Simulation summary

| formula | space group | system | method | remark | result |
|---|---|---|---|---|---|
| AgIn$_{3}$Sb$_{2}$Te$_{2}$ | P$\bar{4}$m2, no. 115 | $\mathrm{Al_{In}}$ defect (next to 2 Sb and 2 Te), 1 in 12 | SCAN+rVV10 | - | calculated HOMO-LUMO gap 0.022 eV |
| SrRuIrSi2 | I-4m2 | (100) surface, 12.5 Å film | r2SCAN | - | electron work function 3.96 eV |
| Zr2TaSi2 | P4/mbm | (100) surface, 10.2 Å film | vdW-DF-C09 | - | electronic DOS in a window of about ±0.2 eV centered on the Fermi energy 0.899 states/eV per atom |
| Hf$_{2}$Pt$_{2}$InSb | Fdd2, no. 43 | neutral $\mathrm{Li_{i}}$ defect, 24-atom cell, from the pure elements | PBEsol | - | energy of formation 0.42 eV |
| ReCr$_{2}$O$_{6}$(101) surface | P4$_{2}$/mnm, no. 136 | 8.0 Å film | HSE06 | - | largest single-site spin moment (m$_{max}$) 2.570 μ_B |
| Rb$_{4}$IrO$_{4}$ | I4/m, no. 87 | neutral $\mathrm{O_{i}}$ defect, 36-atom cell, from the pure elements | r2SCAN+rVV10 | not the ground state; doubtful: it includes the strain energy of another functional's geometry | energy of formation -0.77 eV |
| Co$_{6}$Ga$_{5}$Al | Cmmm, no. 65 | - | r2SCAN | - | volume 11.5 Å3/atom |
| Mn$_{3}$CdGe$_{2}$ | P6/mmm, no. 191 | - | optB86b-vdW | - | electronic DOS in a window of about ±0.4 eV centered on the Fermi energy 0.662 states/eV per atom; degree of spin polarisation around E$_{F}$ -29.70 %; largest single-site spin moment (m$_{max}$) 2.599 μ_B |
| Ag$_{2}$Cu$_{2}$Al$_{3}$ | R3m, no. 160 | neutral $\mathrm{V_{Al}}$ defect (next to 6 Al and 6 Cu), 28-atom cell, from the pure elements | HSE06 | doubtful: it includes the strain energy of another functional's geometry | energy of formation 1.37 eV |
| Cd2HgSSe2 | I-4m2 | - | r2SCAN | - | hole conductivity effective mass (directional harmonic mean) 0.155 m₀ |
| Hf$_{3}$Ta$_{2}$NbC$_{6}$ | P$\bar{1}$, no. 2 | neutral $\mathrm{V_{Hf}}$ defect (site 1 of 2), 24-atom cell, from the pure elements | r2SCAN+rVV10 | - | energy of formation 6.87 eV |
| tantalum ditelluride | - | vanadium atom occupying a Ta lattice site in a sheet, 1 in 12 | r2SCAN | doubtful: the cells may be in different spin or electronic states, so their differences needn't come from the stated change | substitution energy -0.67 eV |
| CrRu5 | Cm | (010) surface, 6.7 Å film | r2SCAN | doubtful: the cells may be in different spin or electronic states, so their differences needn't come from the stated change | electron work function 4.34 eV |
| MgCd$_{4}$Se$_{2}$Te$_{3}$ | Cm, no. 8 | - | PBEsol+D3(BJ) | doubtful: it includes the strain energy of another functional's geometry | enthalpy of formation -0.41 eV/atom |
| CsCl-type nickel monoaluminide | - | $\mathrm{W_{Al}}$ defect, 1 in 16 | MACE-MPA-0 (machine-learned potential) | - | substitution energy 2.46 eV |
| Ba$_{2}$CaAg$_{2}$S$_{4}$(010) surface | C2/m, no. 12 | 8.1 Å film | r2SCAN | - | ionization energy 4.05 eV |
| Rb$_{2}$BaCd$_{2}$SeS$_{3}$ | Cm, no. 8 | - | TPSSh | doubtful: it includes the strain energy of another functional's geometry | enthalpy of mixing ΔH$_{mix}$ from the C2/m end members Rb$_{2}$BaCd$_{2}$Se$_{4}$ and Rb$_{2}$BaCd$_{2}$S$_{4}$ 5.602 meV per atom |
| CuAlF$_{6}$(11$\bar{2}$0) surface | R$\bar{3}$, no. 148 | 4.8 Å film | LDA+U | - | calculated band gap 0.96 eV |
| In$_{2}$Ga$_{4}$Te$_{3}$Se$_{3}$ | Cm, no. 8 | 2D slab, 1 layer | r2SCAN+D3(BJ) | doubtful | electron affinity 3.85 eV |
| GdCd$_{2}$(11$\bar{2}$0) surface | P6/mmm, no. 191 | 4.9 Å film | r2SCAN | - | magnetization M 2.94 μB/atom |
| InAlPAs | Cm, no. 8 | - | sX-LDA | - | calculated minimum direct energy gap 1.434 eV |
| Na$_{3}$Ca$_{2}$TaO$_{6}$ | Fddd, no. 70 | neutral $\mathrm{V_{Ca}}$ defect, 24-atom cell | PBEsol | - | net magnetic moment of the simulation cell (spin only) 2 μ_B; largest single-site spin moment (m$_{max}$) 0.607 μ_B |
| neptunium monotelluride(110) surface | Fm$\bar{3}$m, no. 225 | 8.6 Å film | PBEsol | doubtful | magnetization M 2.32 μB/atom |
| ScAgGa(11$\bar{2}$0) surface | P6$_{3}$/mmc, no. 194 | 6.7 Å film | HSE06 | - | electronic DOS in a window of about ±0.2 eV centered on the Fermi energy 0.616 states/eV per atom |
| ScPd4Au | Cmmm | (100) surface, 8.0 Å film | r2SCAN | - | electron work function 4.55 eV |
| Rh$_{3}$CuAl$_{2}$ | P4/mmm, no. 123 | - | TM | - | electronic DOS in a window of about ±0.4 eV centered on the Fermi energy 0.583 states/eV per atom |
| HfZr$_{2}$TiS$_{8}$ | P$\bar{3}$m1, no. 164 | $\mathrm{O_{S}}$ defect (site 1 of 4), 1 in 24 | HSE06+D3(BJ) | - | calculated maximum gap around the Fermi energy 1.248 eV; calculated HOMO-LUMO gap 1.248 eV |
| Zr2TiPt9 | P-3m1 | - | OFR2 | - | electronic DOS in a window of about ±0.4 eV centered on the Fermi energy 0.458 states/eV per atom |
| La$_{2}$Rh$_{4}$AuAs$_{3}$ | P$\bar{4}$m2, no. 115 | neutral $\mathrm{V_{Rh}}$ defect (site 3 of 3), 30-atom cell | r2SCAN+SOC | - | electronic DOS in a window of about ±0.4 eV centered on the Fermi energy 0.583 states/eV per atom |
| CsK$_{2}$CdF$_{5}$ | Immm, no. 71 | neutral $\mathrm{K_{Cs}}$ defect, 36-atom cell, from the pure elements | PBEsol | - | energy of formation 0.21 eV |
| PdNi$_{2}$Zn$_{3}$ | - | thin (110)-oriented layer, about 8 Å thick, with Pt for the outermost Ni | r2SCAN | doubtful | electronic DOS in a window of about ±0.2 eV centered on the Fermi energy 0.475 states/eV per atom |
| discandium carbide(10$\bar{1}$0) surface | P$\bar{3}$m1, no. 164 | 5.7 Å film | MS-PBEl | - | electron work function 2.63 eV |